CoCuNi2 (space group P2/m) by GGA-PBEsol -> energy of mixing from CoNi3 and CoCu3 in the R-3m structure 36.35 meV/atom, Poisson's ratio (Hill average) 0.309, longitudinal speed of sound in a polycrystal 6.040 km/s, transverse speed of sound in a polycrystal 3.176 km/s, elastic Debye temperature 481.4 K